Computed values

the Σ37 (610)[001] symmetric tilt grain boundary in rock-salt MgO
functional: r²SCAN
minimum Mg-Mg distance: 2.79 angstrom
shortest Mg–O separation: 1.90 angstrom
minimum O-O distance: 2.79 angstrom